Simulation summary

## SiFN(CH3)2(ads) → N(CH3)2(ads) + SiF(ads) on CoSi2(111) with Si termination
rev-vdW-DF2 results
transition-state N–Si bond length for the bond being broken: 2.46 Å
TS imaginary mode frequency with a frozen slab (absolute value): 81 cm-1
q_ads(TS), net Bader charge: -0.44 e
ΔZPE‡ (forward): -0.04 eV

## InGaZnO4 (space group R3m) doped with 3.1×10²¹ cm⁻³ Zr on 25% of the In sites, crystalline, separate Ga and Zn layers, periodic dopants (q = 0), undoped r2SCAN cell, w/o SOC
LAK on r2SCAN geometries results
remark: the same calculation in HSE06 missed its lab check
optical effective mass for E ∥ c (pure host, rigid bands, equal electron count): 0.960 m_e
optical effective mass normal to c of the undoped host at the same electron density in the rigid-band approximation: 0.555 m_e

## one P atom on free-standing monolayer h-BN with a divacancy, at its landing spot on the sheet
r2SCAN+rVV10 results
remark: bonds of the sheet break open
total spin magnetic moment: 1 Bohr magnetons

## antipolar Pbca Hf0.5Zr0.5O2 co-doped with 3.12% La and 3.12% Ga on the cation sublattice and charge-compensated by 1.56% vacancies on the O sublattice, stress-free, Hf15Zr15LaGaO63 SQS supercell, one configuration
r2SCAN+rVV10 results
remark: not checked against measurements
theoretical band-gap energy (counting any defect levels): 4.29 eV

## amorphous Ga-Zn oxide (Ga:Zn = 5:1), Ga atom (bonded to 4 O; 3.31 Å from the defect) at interstitial H (charge -1; as H on metal; nearest metals Ga at 1.6 Å, Ga at 2.5 Å, Ga at 2.8 Å, Ga at 3.0 Å and Ga at 3.3 Å)
LAK on r2SCAN geometries results
remark: such values missed their lab check; a learned potential made the glass; usually not the lowest form at this charge; the sign means little, as η is near 1
NQCC C_Q for Ga-71: -7.0 MHz

## polar orthorhombic HfO2 (space group Pca2_1) with 12.5% of the cations replaced by Y and 12.5% by Ta, cell relaxed to zero stress, single Hf24Y4Ta4O64 SQS, lowest-energy polarization inversion path found with no imposed uniformity, 32 f.u.
DFT (r2SCAN) results
remark: not checked against measurements
polarization switching barrier: 36.7 meV per formula unit

## WF6 adsorbed on bare α-Al2O3(0001), coverage 0.73 per nm², intact
HSE06-D3//r2SCAN+rVV10 results
remark: not checked against measurements; partly dissociated, with a bond stretched by over 18%; at best metastable, as a reacted form is lower in r2SCAN+rVV10; a bond of the surface opens
E_ads (negative for stable adsorption): -2.06 eV

## a-In2O3, O atom (bonded to 3 In; 2.93 Å from the defect) at an O vacancy holding one H (charge +1; as H on metal; the missing O was bonded to 3 In; nearest metals In at 2.2 Å, In at 2.2 Å, In at 2.3 Å, In at 3.8 Å and In at 3.8 Å)
LAK on r2SCAN geometries results
remark: such values missed their lab check; a learned potential made the glass
¹⁷O QCC (C_Q): 4.69 MHz

## the reaction O2* → 2 O* on Rh(111) precovered with 6.0 Cl per nm², 1.01 nm² cell
optB88-vdW//rev-vdW-DF2 results
remark: the same calculation in rev-vdW-DF2 missed its lab check on clean surfaces' barriers
E_TS − E_IS, with the adsorbed reactant as initial state: 0.26 eV
reverse reaction barrier with respect to separately adsorbed products: 2.31 eV
transition-state energy relative to that on the clean surface, both referenced to the gas phase: 0.58 eV

## amorphous In-Ga-Zn oxide (In:Ga:Zn = 4:2:3), O atom (bonded to 3 In and 1 Ga; 3.55 Å from the defect) at an O vacancy (charge +2; the missing O was bonded to 2 In and 1 Zn; nearest metals Zn at 2.0 Å, In at 2.4 Å, In at 2.6 Å, In at 3.1 Å and Zn at 3.1 Å)
DFT (r2SCAN) results
remark: such values missed their lab check; a learned potential made the glass; the sign means little, as η is near 1
¹⁷O QCC (C_Q): -1.52 MHz
asymmetry parameter η of the electric field gradient tensor: 0.99

## Ge(111), with one H on each top Ge atom, after replacing 0.8 H per nm² by I, 1.25 nm² cell
r2SCAN+rVV10 results
q_Ge from Bader analysis before modification, averaged over surface Ge that will bond to 1 added I: 0.31 e
⟨q_Bader⟩ after modification, surface Ge coordinated by 1 added I: 0.24 e
mean Ge–Ge back-bond length before modification, for back bonds that stay intact, surface Ge bonded to 1 of the added I: 2.438 Å
post-modification average Ge–Ge back-bond distance (unbroken bonds) at surface Ge sites with 1 added I: 2.441 Å

## a-Al2O3/a-InGa3Zn2O8 interface with a nearby oxygen vacancy, 4.9 Å into the amorphous InGa3Zn2O8 from interface 1, total charge +1, reaction: H in the O vacancy → the vacancy + H on a nearby anion
hybrid DFT (HSE06) results
remark: one path at one site in one model; not checked against measurements
E_a (forward): 0.74 eV
backward barrier: 0.68 eV
E_FS − E_IS: 0.06 eV

## heavily doped Si (Fd-3m) with Te substituting for 1.56% of the host atoms (7.7×10²⁰ cm⁻³), periodic neutral impurities, r2SCAN lattice of the undoped host, spin-orbit coupling neglected
LAK on r2SCAN geometries results
remark: the same calculation in HSE06 missed its lab check
theoretical electron-induced band gap change in the pristine host (jellium model, equal carrier density): -0.009 eV
electron optical mass in the jellium-doped pure host at equal carrier density: 0.388 m_e
intraband plasma frequency of the pure host at equal electron doping with a homogeneous neutralizing background: 2.35 eV

## gas-phase reaction Se(NiPr2)2 → Se(NHiPr)(NiPr2) + propene
CCSD(T)//PBE0-D3(BJ) results
remark: not checked against measurements
enthalpy change of the reaction at 298 K: 56.8 kJ/mol

## gaseous ZnEt(tBu), name: (tert-butyl)(ethyl)zinc
binary-encounter-Bethe (BEB) theory on Hartree-Fock orbitals with an ωB97M-V threshold results
remark: not checked against measurements
electron-impact total ionization cross section (TICS) at 10 eV: 0.382 Å²
electron-impact total ionization cross section (TICS) at 12 eV: 0.934 Å²
electron-impact total ionization cross section (TICS) at 15 eV: 2.62 Å²
electron-impact total ionization cross section (TICS) at 20 eV: 6.85 Å²
electron-impact total ionization cross section (TICS) at 30 eV: 13.0 Å²
electron-impact total ionization cross section (TICS) at 50 eV: 18.2 Å²

## ordered Ge0.25Si0.75 (#115), Pt_Ge defect, chemically ordered alloy
DD-RSH-CAM results
remark: a charge may not be stable; this method missed its lab check
q_min (lowest stable charge state): -1 e

## gas-phase dissociative ionization e⁻ + Sb(vinyl)Cl2 → Sb(vinyl)Cl⁺ + Cl + 2 e⁻
r2SCAN-D4//ωB97X-D3(BJ) results
remark: not checked against measurements
thermochemical threshold E_th(0 K): 11.16 eV

## wurtzite CdS (#186), N_i defect
DD-RSH-CAM results
remark: a lower state may be missing; this method missed its lab check on levels
ZPL for capture of a valence-band hole (initial charge state 0): 1.80 eV
relaxation energy E_rel (hole capture, initial charge 0): 0.91 eV
average phonon energy for hole capture in charge state 0: 56 meV
classical energy barrier for hole capture by multiphonon emission at charge 0: 0.22 eV
emission maximum assuming radiative hole capture by a center of charge 0: 0.90 eV
spectral width of the emission at T = 300 K (h⁺ capture, initial q = 0): 0.60 eV

## (0001) surface of ruthenium with every fcc hollow occupied by one hydrogen atom, reacted (3-aminopropyl)triethoxysilane (turned into C9H24NO3Si (with H from the slab, with no bond to the surface)), surface coverage 0.63 nm⁻²
r2SCAN on r2SCAN+rVV10 geometries results
remark: other products may be lower
work function of the adsorbate-covered surface: 3.49 eV

## the gas-phase dissociative ionization e⁻ + Mo(MeCp)(CO)2(NO) → Mo(MeCp)(CO)(NO)⁺ + CO + 2 e⁻
PBE0-D3(BJ)//ωB97X-D3(BJ) results
remark: not checked against measurements; the double hybrid and the other functionals disagree
thermochemical threshold E_th(0 K): 9.27 eV

## F adsorbed on clean Mo(110), coverage 10.7 nm⁻², reaction 1/2 F2(g) → F(surface), 0.84 nm² supercell
r2SCAN+rVV10 results
remark: this method missed its lab check
average reaction energy from zero to this coverage: -4.31 eV
interval-averaged reaction energy (coverage from 7.2/nm² to the current coverage): -4.17 eV

## amorphous In-Ga-Zn-O (In:Ga:Zn = 4:1:1), O atom (bonded to 3 In and 1 Zn; 2.65 Å from the defect) at interstitial H (charge -1; as H on metal; nearest metals In at 1.8 Å, Zn at 2.1 Å, In at 2.6 Å, Zn at 2.8 Å and In at 3.0 Å)
DFT (r2SCAN) results
remark: such values missed their lab check; a learned potential made the glass; usually not the lowest form at this charge
¹⁷O QCC (C_Q): 2.06 MHz
asymmetry parameter η of the electric field gradient tensor: 0.57

## gas-phase ion-pair formation e⁻ + HfF4(NMe3) → HfF3(NMe3)⁺ + F⁻ + e⁻
PBE0-D3(BJ)//ωB97X-D3(BJ) results
remark: not checked against measurements
thermochemical threshold E_th(0 K): 8.95 eV

## dissociative (e,2e) reaction of gas-phase RuO2H2 leading to atomic O and rearranged Ru(O)H2⁺
B2GP-PLYP-D3(BJ)//ωB97X-D3(BJ) results
remark: not checked against measurements
thermochemical threshold E_th(0 K): 14.11 eV